Computed values

## Ni6CoSb (space group P4/mmm, tetragonal), neutral nickel-site vacancy (VNi) (next to 8 Ni and 4 Sb), 32 atoms/cell
PBEsol+DMFT results
largest long-lived d-shell local moment in the paramagnetic state: 1.458 μ_B
largest unscreened (instantaneous) d-shell local moment: 1.809 μ_B

## AuNiSb (space group F-43m), Hg substituting for Au, 1 in 8
PBEsol+DMFT results
largest long-lived d-shell local moment in the paramagnetic state: 0.068 μ_B
largest unscreened (instantaneous) d-shell local moment: 0.959 μ_B

## NiCr2S4 (space group Fd-3m), neutral Ni interstitial, 28-atom cell
PBEsol+DMFT results
largest long-lived d-shell local moment in the paramagnetic state: 2.931 μ_B
largest unscreened (instantaneous) d-shell local moment: 3.207 μ_B

## FeB (space group Cmcm, orthorhombic), arsenic substitutional on iron (AsFe), 1/12 substitution
PBEsol+DMFT results
largest long-lived d-shell local moment in the paramagnetic state: 1.019 μ_B
largest unscreened (instantaneous) d-shell local moment: 1.951 μ_B

## NiSrF4, (010) film, thickness t ≈ 7 Å (ordered-cell indices), H substitution at the outermost F sites
PBEsol+DMFT results
largest long-lived d-shell local moment in the paramagnetic state: 1.874 μ_B
largest unscreened (instantaneous) d-shell local moment: 1.908 μ_B

## WMo2CrN4 (space group P3m1)
PBEsol+DMFT results
largest long-lived d-shell local moment in the paramagnetic state: 0.811 μ_B
largest unscreened (instantaneous) d-shell local moment: 2.077 μ_B

## GaNiFe2 inverse Heusler alloy (110), 6.0 Å thick film
PBEsol+DMFT results
largest long-lived d-shell local moment in the paramagnetic state: 2.571 μ_B
largest unscreened (instantaneous) d-shell local moment: 2.770 μ_B

## PtRhFe4 (space group F-43m, cubic)
PBEsol+DMFT results
largest long-lived d-shell local moment in the paramagnetic state: 2.061 μ_B
largest unscreened (instantaneous) d-shell local moment: 2.507 μ_B

## NbScC2 (space group P63/mmc, hexagonal)
PBEsol+DMFT results
largest long-lived d-shell local moment in the paramagnetic state: 0.040 μ_B
largest unscreened (instantaneous) d-shell local moment: 1.637 μ_B
quasiparticle mass enhancement factor m*/m_b: 1.022

## Ni2CoTe2 (space group Ibam, orthorhombic)
PBEsol+DMFT results
largest long-lived d-shell local moment in the paramagnetic state: 0.148 μ_B
largest unscreened (instantaneous) d-shell local moment: 1.395 μ_B
quasiparticle mass enhancement factor m*/m_b: 1.499

## L12 FeNi3 (space group Pm-3m, cubic), germanium substitutional on iron (GeFe), 1/8 substitution
PBEsol+DMFT results
largest long-lived d-shell local moment in the paramagnetic state: 2.564 μ_B
largest unscreened (instantaneous) d-shell local moment: 2.778 μ_B

## Ti2FeO5 (001) (space group Cmcm, orthorhombic), 5.0 Å thick film
PBEsol+DMFT results
largest long-lived d-shell local moment in the paramagnetic state: 3.840 μ_B
largest unscreened (instantaneous) d-shell local moment: 3.868 μ_B

## MoNbBa2O6 (space group Fm-3m, cubic), scandium substitutional on molybdenum (ScMo), 1/4 substitution
PBEsol+DMFT results
largest long-lived d-shell local moment in the paramagnetic state: 2.596 μ_B
largest unscreened (instantaneous) d-shell local moment: 2.814 μ_B

## Al3Pd2Co (110) (space group P4/mmm, tetragonal), 8.2 Å thick film
PBEsol+DMFT results
largest long-lived d-shell local moment in the paramagnetic state: 0.589 μ_B
largest unscreened (instantaneous) d-shell local moment: 1.433 μ_B
quasiparticle mass enhancement factor m*/m_b: 1.621

## LaMn2SiN (space group Cmcm), Bi substituting for Mn, 1 in 12
PBEsol+DMFT results
remark: not the ground state
largest long-lived d-shell local moment in the paramagnetic state: 2.798 μ_B
largest unscreened (instantaneous) d-shell local moment: 3.177 μ_B

## Pd2Nb (space group Immm, orthorhombic)
PBEsol+DMFT results
largest long-lived d-shell local moment in the paramagnetic state: 0.098 μ_B
largest unscreened (instantaneous) d-shell local moment: 1.758 μ_B

## α-NaVO3 (space group C2/c)
PBEsol+DMFT results
largest long-lived d-shell local moment in the paramagnetic state: 0.051 μ_B
largest unscreened (instantaneous) d-shell local moment: 1.476 μ_B

## CoB2SnO6 (space group R-3, rhombohedral), fluorine substitutional on oxygen (FO), 1/18 substitution
PBEsol+DMFT results
largest long-lived d-shell local moment in the paramagnetic state: 2.926 μ_B
largest unscreened (instantaneous) d-shell local moment: 2.941 μ_B

## AgNiS4 (space group P2/c, monoclinic)
PBEsol+DMFT results
largest long-lived d-shell local moment in the paramagnetic state: 0.361 μ_B
largest unscreened (instantaneous) d-shell local moment: 1.069 μ_B

## W2Ti (space group I4/mmm, tetragonal)
PBEsol+DMFT results
largest long-lived d-shell local moment in the paramagnetic state: 0.109 μ_B
largest unscreened (instantaneous) d-shell local moment: 1.595 μ_B
quasiparticle mass enhancement factor m*/m_b: 1.048

## Ni2PtRh (space group I-4m2, tetragonal)
PBEsol+DMFT results
largest long-lived d-shell local moment in the paramagnetic state: 0.264 μ_B
largest unscreened (instantaneous) d-shell local moment: 1.269 μ_B
quasiparticle mass enhancement factor m*/m_b: 1.621

## AuPdV (space group C2/c, monoclinic)
PBEsol+DMFT results
largest long-lived d-shell local moment in the paramagnetic state: 0.793 μ_B
largest unscreened (instantaneous) d-shell local moment: 2.179 μ_B
quasiparticle mass enhancement factor m*/m_b: 1.687

## Al5AgCoRu3 (space group Cm, monoclinic), iridium substitutional on ruthenium (IrRu) (next to 1 Ag, 7 Al, 2 Co and 4 Ru), 1/9 substitution
PBEsol+DMFT results
largest long-lived d-shell local moment in the paramagnetic state: 1.737 μ_B
largest unscreened (instantaneous) d-shell local moment: 1.936 μ_B

## CrMn2Ni (space group Fm-3m), Sn substituting for Cr, 1 in 8
PBEsol+DMFT results
largest long-lived d-shell local moment in the paramagnetic state: 2.164 μ_B
largest unscreened (instantaneous) d-shell local moment: 2.804 μ_B

## AuNiPd2 (110) (space group P4/mmm, tetragonal), 3.9 Å thick film
PBEsol+DMFT results
largest long-lived d-shell local moment in the paramagnetic state: 0.939 μ_B
largest unscreened (instantaneous) d-shell local moment: 1.048 μ_B

## D022 Al3V, iron substitutional on vanadium (Fe_V), 1/9 substitution
PBEsol+DMFT results
largest long-lived d-shell local moment in the paramagnetic state: 1.403 μ_B
largest unscreened (instantaneous) d-shell local moment: 2.014 μ_B

## RuCoAl (space group F-43m)
PBEsol+DMFT results
largest long-lived d-shell local moment in the paramagnetic state: 1.123 μ_B
largest unscreened (instantaneous) d-shell local moment: 1.755 μ_B

## Ni3Co2 (space group I4/mmm, tetragonal)
PBEsol+DMFT results
largest long-lived d-shell local moment in the paramagnetic state: 1.050 μ_B
largest unscreened (instantaneous) d-shell local moment: 1.677 μ_B
quasiparticle mass enhancement factor m*/m_b: 2.428

## tetragonal CoRh2Sb, copper substitutional on cobalt (CuCo), 1/8 substitution
PBEsol+DMFT results
largest long-lived d-shell local moment in the paramagnetic state: 1.749 μ_B
largest unscreened (instantaneous) d-shell local moment: 1.920 μ_B

## IrNb8 (001) (space group Fmmm, orthorhombic), 13.7 Å thick film
PBEsol+DMFT results
largest long-lived d-shell local moment in the paramagnetic state: 0.125 μ_B
largest unscreened (instantaneous) d-shell local moment: 1.769 μ_B
quasiparticle mass enhancement factor m*/m_b: 1.111

## AlCoIrMg (110) (space group F-43m, cubic), 16.8 Å thick film
PBEsol+DMFT results
largest long-lived d-shell local moment in the paramagnetic state: 1.040 μ_B
largest unscreened (instantaneous) d-shell local moment: 1.540 μ_B
quasiparticle mass enhancement factor m*/m_b: 2.524

## CrNaSe2 (space group P-3m1, trigonal)
PBEsol+DMFT results
largest long-lived d-shell local moment in the paramagnetic state: 3.234 μ_B
largest unscreened (instantaneous) d-shell local moment: 3.430 μ_B